Calculated properties

We ran AM05 on monoclinic Na2Li3SbO5 (Cm) (remark: doubtful: it includes the strain energy of another functional's geometry) and found that its energy of mixing from Li5SbO5 and Na5SbO5 in the C2/m structure is 49.07 meV/atom.

When Na4LiSbO5 (Cm) is calculated with HSE, the energy of mixing from Li5SbO5 and Na5SbO5 in the C2/m structure is 34.41 meV/atom.